compound, system, method, remark, result
the aqueous equilibrium [AlCl2(H2O)4]⁺ ⇌ [AlCl2(OH)(H2O)3] + H⁺, -, r²SCAN-D4/SMD//B3LYP-D4 with no outer waters and a literature proton hydration energy, the same calculation in ωB97M-V/SMD missed its lab check; the method's mean absolute error on like measurements is 4.0 log units; a structure keeps a stray imaginary mode, pK_a at 25 °C 2.6
acid dissociation [SeO(OH)2] ⇌ [SeO2(OH)]⁻ + H⁺ in water, -, ωB97M-V/SMD//B3LYP-D4 with 12 explicit outer waters plus a DLPNO-CCSD(T) correction found without them, the same calculation in ωB97M-V/SMD missed its lab check; the method's mean absolute error on like measurements is 1.9 log units, pK_a at 25 °C 2.9
ionization equilibrium [In(C6H4O2)(H2O)4]⁺ ⇌ H⁺ + [In(C6H4O2)(OH)(H2O)3] in aqueous media, "ligand, in any protonation state: catecholate", ωB97M-V/SMD//B3LYP-D4 with 12 explicit outer waters, this method missed its lab check; the method's mean absolute error on like measurements is 1.6 log units, pK_a at 25 °C 5.4; standard-state reaction Gibbs free energy (25 °C) 31.1 kJ mol⁻¹
aqueous deprotonation with ligand loss [CoCl(H2O)5]⁺ → [CoCl(OH)(H2O)3] + H2O + H⁺, -, PBE0-D3(BJ)/SMD//B3LYP-D4 with 12 explicit outer waters, the same calculation in ωB97M-V/SMD missed its lab check; the method's mean absolute error on like measurements is 2.2 log units, pK_a at 25 °C 7.8
aqueous equilibrium C2H10N2²⁺ ⇌ C2H9N2⁺ + H⁺, "ligand, in any protonation state: ethylenediamine", ωB97M-V/C-PCM//B3LYP-D4 with no outer waters and a literature proton hydration energy, the same calculation in ωB97M-V/SMD missed its lab check, pK_a at 25 °C 0.1
ionization equilibrium [Cu(HO2)(H2O)4]⁺ ⇌ H⁺ + [Cu(HO2)(OH)(H2O)3] in aqueous media, "ligand, in any protonation state: peroxide", ωB97M-V/SMD//B3LYP-D4 with no outer waters and a literature proton hydration energy, this method missed its lab check; the method's mean absolute error on like measurements is 4.1 log units, pK_a at 25 °C 7.0; standard-state reaction Gibbs free energy (25 °C) 40.2 kJ mol⁻¹
acid dissociation [WO2(C3H3O4)(OH)(H2O)] ⇌ [WO2(C3H2O4)(OH)(H2O)]⁻ + H⁺ in water, "ligand, in any protonation state: malonate", ωB97M-V/SMD//B3LYP-D4 with 12 explicit outer waters plus a DLPNO-CCSD(T) correction found without them, the same calculation in ωB97M-V/SMD missed its lab check; the method's mean absolute error on like measurements is 1.9 log units, pK_a at 25 °C -0.2
dissociation of [AsO2(HO2)(OH)]⁻ into [AsO3(HO2)]²⁻ and H⁺ in water, "ligand, in any protonation state: peroxide", ωB97M-V/SMD//B3LYP-D4 with 12 explicit outer waters, this method missed its lab check; the method's mean absolute error on like measurements is 1.6 log units, pK_a at 25 °C 7.4; standard-state reaction Gibbs free energy (25 °C) 42.1 kJ mol⁻¹
the aqueous equilibrium [CoF4(H2O)2]⁻ ⇌ [CoF4(OH)(H2O)]²⁻ + H⁺, -, PBE0-D3(BJ)/SMD//B3LYP-D4 with no outer waters and a literature proton hydration energy, the same calculation in ωB97M-V/SMD missed its lab check; the method's mean absolute error on like measurements is 4.1 log units, pK_a at 25 °C 13.1
the aqueous equilibrium [Ir(OH)5(H2O)]⁻ ⇌ [Ir(OH)6]²⁻ + H⁺, -, LC-ωPBE-D3(BJ)/SMD//B3LYP-D4 with no outer waters and a literature proton hydration energy, the same calculation in ωB97M-V/SMD missed its lab check; the method's mean absolute error on like measurements is 4.1 log units, pK_a at 25 °C 12.6
ionization equilibrium [Cu(C2H8N2)(H2O)]⁺ ⇌ H⁺ + [Cu(C2H8N2)(OH)] in aqueous media, "ligand, in any protonation state: ethylenediamine", PBE0-D3(BJ)/SMD//B3LYP-D4 with 12 explicit outer waters, the same calculation in ωB97M-V/SMD missed its lab check; the method's mean absolute error on like measurements is 2.2 log units, pK_a at 25 °C 6.8
dissociation of [Ir(OH)4(H2O)2]⁻ into [Ir(OH)5(H2O)]²⁻ and H⁺ in water, -, DLPNO-CCSD(T)/CBS//B3LYP-D4 plus ωB97M-V/SMD solvation with no outer waters and a literature proton hydration energy, the same calculation in ωB97M-V/SMD missed its lab check; the method's mean absolute error on like measurements is 4.4 log units, pK_a at 25 °C 15.6
dissociation of [MoF6(OH)]⁻ into [MoOF6]²⁻ and H⁺ in water, -, PBE0-D3(BJ)/SMD//B3LYP-D4 with no outer waters and a literature proton hydration energy, the same calculation in ωB97M-V/SMD missed its lab check; the method's mean absolute error on like measurements is 4.1 log units, pK_a at 25 °C -10.0
the aqueous equilibrium [Cr(NH3)2(H2O)4]³⁺ ⇌ [Cr(NH3)2(OH)(H2O)3]²⁺ + H⁺, -, PBE0-D3(BJ)/SMD//B3LYP-D4 with 12 explicit outer waters, the same calculation in ωB97M-V/SMD missed its lab check; the method's mean absolute error on like measurements is 2.2 log units, pK_a at 25 °C 2.6
the aqueous equilibrium [In(C2HO4)(H2O)6]²⁺ ⇌ [In(C2O4)(H2O)4]⁺ + 2 H2O + H⁺, "ligand, in any protonation state: oxalate", ωB97M-V/SMD//B3LYP-D4 with 12 explicit outer waters, this method missed its lab check; the method's mean absolute error on like measurements is 1.6 log units, pK_a at 25 °C -5.5; standard-state reaction Gibbs free energy (25 °C) -31.5 kJ mol⁻¹
the aqueous equilibrium [NbOF2(OH)(H2O)2] ⇌ [NbOF2(OH)2(H2O)]⁻ + H⁺, -, ωB97M-V/SMD//B3LYP-D4 with no outer waters and a literature proton hydration energy, this method missed its lab check; the method's mean absolute error on like measurements is 4.1 log units, pK_a at 25 °C 2.5; standard-state reaction Gibbs free energy (25 °C) 14.2 kJ mol⁻¹